Calculated properties

According to GFN1-xTB (tight binding), Si1 Sn1 (Fm-3m) has a volume of 19.6 Å³/atom.